compound	case	method	remark	ΔE‡ relative to the adsorbed reactants [eV]	ΔE_TS vs. isolated reactants [eV]	ΔE‡_overall (maximum of E_j − E_i with state j after state i) [eV]
amorphous SiO2 with a surface concentration of 1.4 free –OH sites/nm²	etch step (*O)2SiF2 + HF(g) → (*O)SiF3 + *OH (HF breaking the Si-O back bond; once the site has reacted with 1 HF), central Si with r(Si–F) = 1.58, 1.58 Å and r(Si–O) = 1.59, 1.61 Å before reaction, scissile bond 1.59 Å, A_cell = 1.45 nm²	RPBE//r²SCAN+rVV10	r2SCAN+rVV10 missed its lab check on barriers; one patch of a glass that a learned potential made; one site of one small amorphous model; the surface is metastable, as it has a lower form	1.09	1.13	1.13